Computed values

## Tl2MnF6 (P-3m1)
r2SCAN+U results
volume per atom: 15.6 Å³ per atom